Simulation summary

- SnGeS2 (Pmc2_1, #26), (011) facet: r²SCAN+rVV10 γ_surf 0.41 J/m2